Simulation summary

PBE run on Sn2HgSeTe2 in P3m1, no. 156 (remark: doubtful: the cell is unstable against strain in DFT) finished: c11 = 45.28 GPa, c12 = 40.96 GPa, c13 = 34.64 GPa, c33 = 54.73 GPa, c44 = -16.36 GPa
PET-OMat-S (machine-learned potential) run on MnFeBi in P-62m, no. 189 finished: c11 = -26.60 GPa, c12 = 186.1 GPa, c13 = 71.75 GPa, c33 = 96.11 GPa, c44 = -3.75 GPa
SevenNet-l3i5 (machine-learned potential) run on Ba2CrReO6 in Fm-3m, no. 225 finished: c11 = 127.6 GPa, c12 = 143.4 GPa, c44 = 74.57 GPa
PBE run on Ti (titanium) in Im-3m, no. 229 (remark: doubtful: the cell is unstable against strain in DFT) finished: c11 = 92.93 GPa, c12 = 114.1 GPa, c44 = 41.35 GPa
PET-OMAD-S (machine-learned potential) run on TaWSi2 in R-3m, no. 166 (remark: doubtful: it relaxed to a cell whose proportions differ from the given one's by over 8%) finished: c11 = 227.3 GPa, c12 = 182.9 GPa, c13 = 156.2 GPa, c33 = 173.6 GPa, c44 = 103.6 GPa
MACE-MPA-0 (machine-learned potential) run on Pt4Au3Ag2Sn3 in P-3m1, no. 164 finished: c11 = 148.9 GPa, c12 = 112.0 GPa, c13 = 78.73 GPa, c33 = 64.36 GPa, c44 = 3.59 GPa
PET-MAD-S 1.6+D3(BJ) (machine-learned potential) run on PbZrN2 in P3m1 (remark: doubtful: the cell is unstable against strain in DFT) finished: c11 = 155.1 GPa, c12 = 77.58 GPa, c13 = 13.19 GPa, c33 = 35.34 GPa, c44 = -8.32 GPa
PET-OMat-S (machine-learned potential) run on ScBN2 in P-6m2, no. 187 (remark: doubtful: the cell is unstable against strain in DFT) finished: c11 = -5077 GPa, c12 = 5518 GPa, c13 = 105.2 GPa, c33 = 241.7 GPa, c44 = 102.2 GPa
PET-OMAD-S (machine-learned potential) run on SbAlP2 in R3m, no. 160 finished: c11 = 87.04 GPa, c12 = 30.67 GPa, c13 = 17.20 GPa, c33 = 46.36 GPa, c44 = -16.04 GPa
PET-OMat-S+D3(BJ) (machine-learned potential) run on ordered Cd0.5Hg0.5Cl2 in P-4m2, no. 115 finished: c11 = 49.07 GPa, c12 = 32.55 GPa, c13 = 20.17 GPa, c33 = 19.50 GPa, c44 = -0.67 GPa
PET-OMat-S (machine-learned potential) run on Heusler MoCo2Ge finished: c11 = 80.76 GPa, c12 = 259.8 GPa, c44 = 52.91 GPa
MACE-MPA-0 (machine-learned potential) run on Co2ZrSn2 in I4/mmm finished: c11 = 115.4 GPa, c12 = 128.5 GPa, c13 = 110.8 GPa, c33 = 151.5 GPa, c44 = 37.04 GPa
SevenNet-0 (machine-learned potential) run on LaScO3 (lanthanum scandium oxide) in P3m1, no. 156 (remark: doubtful: the cell is unstable against strain in DFT) finished: c11 = 148.1 GPa, c12 = 146.9 GPa, c13 = 52.20 GPa, c33 = 96.07 GPa, c44 = 42.15 GPa
PET-OMat-S (machine-learned potential) run on Cu3Bi in Fm-3m, no. 225 (remark: doubtful: the cell is unstable against strain in DFT) finished: c11 = 74.85 GPa, c12 = 98.74 GPa, c44 = -19.33 GPa
PET-OMat-S (machine-learned potential) run on NbBSn2 in R3m, no. 160 finished: c11 = 141.0 GPa, c12 = 61.47 GPa, c13 = 41.11 GPa, c33 = 72.85 GPa, c44 = -6.46 GPa
PET-MAD-S 1.6 (machine-learned potential) run on AuScPb2 in Fm-3m, no. 225 finished: c11 = 32.70 GPa, c12 = 66.03 GPa, c44 = -18.35 GPa